First-principles data

Crystal  Space group  Case  Theory  Remark  Result
TaP  I41md, tetragonal  free-standing 1.14 nm thick (001) film, 8-atomic-layer asymmetric slab, ordered F adsorption on the Ta-terminated top side at 9 × 10¹⁴ atoms/cm², 300 K, conduction along the low-conductance in-plane <100> axis  r²SCAN  not checked against measurements  ballistic-limit G/W (chemical potential shift Δμ = -0.2 eV) 4.62 G₀/nm; ballistic-limit G/W (chemical potential shift Δμ = -0.1 eV) 4.02 G₀/nm; ballistic-limit G/W (chemical potential shift Δμ = +0.1 eV) 2.24 G₀/nm; ballistic-limit G/W (chemical potential shift Δμ = +0.2 eV) 1.73 G₀/nm
NbSi2  P6222, hexagonal  free-standing 1.62 nm thick (10-10) film, 23 atomic planes thick, silicon outermost on each side, initially 0.66 Å from the silicon plane beneath, conduction along [1-210] at 300 K  PBEsol + non-self-consistent spin-orbit coupling on rescaled r²SCAN geometries  not checked against measurements  ballistic-limit G/W (chemical potential shift Δμ = -0.2 eV) 5.18 G₀/nm; ballistic-limit G/W (chemical potential shift Δμ = -0.1 eV) 4.57 G₀/nm; ballistic-limit G/W (chemical potential shift Δμ = +0.1 eV) 3.78 G₀/nm; ballistic-limit G/W (chemical potential shift Δμ = +0.2 eV) 4.51 G₀/nm
OsSi  Pm-3m, cubic  free-standing 0.73 nm thick (100) film, 5 atomic layers, Si-terminated on both sides, T = 300 K, transport along [011]  PBEsol on rescaled r²SCAN geometries  not checked against measurements; a lower magnetic state may have been missed; functionals differ widely on its moments  ballistic electrical conductance per unit transverse length 9.35 G₀/nm; ballistic conductance per unit cross-sectional area 0.987 ×10¹⁵ S/m²; bulk-normalized ballistic conductance per area 2.10; conductivity normalised by its bulk value at the same constant τ 0.738
Al2Pt  Fm-3m, cubic  free-standing 1.88 nm thick (110) film, 9-atomic-layer film with current flowing along [1-10] at 300 K  PBEsol + non-self-consistent spin-orbit coupling on rescaled r²SCAN geometries  not checked against measurements  ballistic-limit G/W (chemical potential shift Δμ = -0.2 eV) 14.3 G₀/nm; ballistic-limit G/W (chemical potential shift Δμ = -0.1 eV) 14.8 G₀/nm; ballistic-limit G/W (chemical potential shift Δμ = +0.1 eV) 14.9 G₀/nm; ballistic-limit G/W (chemical potential shift Δμ = +0.2 eV) 14.5 G₀/nm
Cu3Al  Pmmn  free-standing 0.63 nm thick (100) film, with the a axis shorter than b, 3 atomic layers, 300 K, current along [001]  r²SCAN  not checked against measurements  ballistic-limit G/W (chemical potential shift Δμ = -0.2 eV) 8.03 G₀/nm; ballistic-limit G/W (chemical potential shift Δμ = -0.1 eV) 8.07 G₀/nm; ballistic-limit G/W (chemical potential shift Δμ = +0.1 eV) 7.72 G₀/nm; ballistic-limit G/W (chemical potential shift Δμ = +0.2 eV) 7.72 G₀/nm
PdSi  Pnma  free-standing 0.69 nm thick (010) film, 4 atomic layers, 300 K, current along [100]  r²SCAN  not checked against measurements  ballistic electrical conductance per unit transverse length 5.10 G₀/nm; ballistic conductance per unit cross-sectional area 0.573 ×10¹⁵ S/m²; bulk-normalized ballistic conductance per area 0.947; conductivity normalised by its bulk value at the same constant τ 0.684
Re  P63/mmc, hexagonal  free-standing 1.05 nm thick (10-11) film, 10 atomic layers, both surfaces Re-terminated and cleaved 0.35 Å above the next layer, T = 300 K, transport along [11-2-3]  r²SCAN  not checked against measurements  ballistic-limit G/W (chemical potential shift Δμ = -0.2 eV) 11.8 G₀/nm; ballistic-limit G/W (chemical potential shift Δμ = -0.1 eV) 9.93 G₀/nm; ballistic-limit G/W (chemical potential shift Δμ = +0.1 eV) 8.82 G₀/nm; ballistic-limit G/W (chemical potential shift Δμ = +0.2 eV) 11.0 G₀/nm
AlIr  Pm-3m, cubic  free-standing 5.08 nm thick (110) film, 24-atomic-layer film with current flowing along [1-10] at 300 K  PBEsol on rescaled r²SCAN geometries  not checked against measurements  ballistic-limit G/W (chemical potential shift Δμ = -0.2 eV) 16.7 G₀/nm; ballistic-limit G/W (chemical potential shift Δμ = -0.1 eV) 17.4 G₀/nm; ballistic-limit G/W (chemical potential shift Δμ = +0.1 eV) 18.6 G₀/nm; ballistic-limit G/W (chemical potential shift Δμ = +0.2 eV) 22.9 G₀/nm
Al2Cu  I4/mcm, tetragonal  free-standing 1.12 nm thick (101) film, 18 atomic layers, Al termination top and bottom, bulk-truncated d12(Al–Cu) = 0.34 Å, ordered F adatoms (4.3 nm⁻²) on the top face only, 300 K, I ∥ [1-1-1]  r²SCAN  not checked against measurements  ballistic electrical conductance per unit transverse length 6.58 G₀/nm; ballistic conductance per unit cross-sectional area 0.454 ×10¹⁵ S/m²; bulk-normalized ballistic conductance per area 0.475; conductivity normalised by its bulk value at the same constant τ 0.299
TaC  Fm-3m, cubic  free-standing 1.34 nm thick (100) film, 6-atomic-layer film with current flowing along [011] at 300 K  PBEsol + non-self-consistent spin-orbit coupling on rescaled r²SCAN geometries  not checked against measurements  ballistic-limit G/W (chemical potential shift Δμ = -0.2 eV) 15.2 G₀/nm; ballistic-limit G/W (chemical potential shift Δμ = -0.1 eV) 15.9 G₀/nm; ballistic-limit G/W (chemical potential shift Δμ = +0.1 eV) 16.6 G₀/nm; ballistic-limit G/W (chemical potential shift Δμ = +0.2 eV) 17.7 G₀/nm
AlOs  Pm-3m, cubic  free-standing 0.75 nm thick (100) film, 5 atomic layers, Al-terminated on both sides, T = 300 K, transport along [011]  RPBE on rescaled r²SCAN geometries  not checked against measurements  ballistic-limit G/W (chemical potential shift Δμ = -0.2 eV) 7.17 G₀/nm; ballistic-limit G/W (chemical potential shift Δμ = -0.1 eV) 5.94 G₀/nm; ballistic-limit G/W (chemical potential shift Δμ = +0.1 eV) 4.76 G₀/nm; ballistic-limit G/W (chemical potential shift Δμ = +0.2 eV) 4.14 G₀/nm
Al3Sc  Pm-3m  free-standing 3.07 nm thick (111) film, 13 atomic layers, with 3.5 O atoms/nm² adsorbed in an ordered layer on the top face, 300 K, current along [1-21]  r²SCAN  not checked against measurements  ballistic electrical conductance per unit transverse length 14.2 G₀/nm; ballistic conductance per unit cross-sectional area 0.359 ×10¹⁵ S/m²; bulk-normalized ballistic conductance per area 0.639; conductivity normalised by its bulk value at the same constant τ 0.424; ballistic conductance relative to the clean film along the same crystal direction 0.982